HSE06 gives Mg₄PbS₃Se₂ (No. 44) (on the lattice of PbCd4S3Se2) a calculated minimum direct band gap of 2.587 eV and a directionally averaged hole effective mass (harmonic mean) of 2.531 m₀. EV93 gives Sc3Ta2N5O2 (I4/mmm) (remark: doubtful: the gap is so narrow that the bands may be crossed or inverted) a calculated minimum direct band gap of 0.369 eV. PBE0-1/3 predicts that Cd₄SSe₂Te (No. 115) has a calculated minimum direct band gap of 2.598 eV. HSE06 gives AgAsF₆Rb₂ (No. 225) (on the lattice of Rb2AgRuF6) a calculated minimum direct band gap of 4.691 eV. HSE06 gives Ga6AlPSb6 (Imm2) a calculated minimum direct band gap of 0.928 eV and a directionally averaged hole effective mass (harmonic mean) of 0.201 m₀. PBEsol gives K4WO5 (I4) (+2% biaxial strain in the (110) plane) a calculated minimum direct band gap of 3.290 eV. HSE06+D3 predicts that ClSSc (No. 59) has a calculated minimum direct band gap of 3.171 eV, a shear modulus (VRH average) of 18.91 GPa, a Young's modulus (Voigt–Reuss–Hill average) of 45.94 GPa and a VRH Poisson's ratio of 0.215. PBE0 predicts that C2H6Cl5SeTa (Cmc21) (+1.12% shear strain between [001] and [100]) (remark: doubtful: the cell may not be fully relaxed) has a calculated minimum direct band gap of 3.973 eV. HSE06 predicts that ZnSnHg4S2Se4 (Cm) has a calculated minimum direct band gap of 1.346 eV. HSE06 gives Pb₂HfO₄ (lead hafnium oxide) (No. 139) (at 15 GPa) a calculated minimum direct band gap of 2.695 eV. r²SCAN gives β-Al2TiO5 (Cmcm) (+2% uniaxial strain along [001], other dimensions held) a calculated minimum direct band gap of 3.720 eV. HSE06 predicts that PbSnTe₂ (lead tin telluride) (No. 2) has a calculated minimum direct band gap of 0.876 eV.